{"formula": "Ca2Pt3O8", "sg": "R-3m", "xc": "DFT (r2SCAN)", "ΔE_f [eV per atom]": -1.5}
{"formula": "Tl3TaS4", "sg": "I-43m", "xc": "DFT (r2SCAN)", "ΔE_f [eV per atom]": -0.8}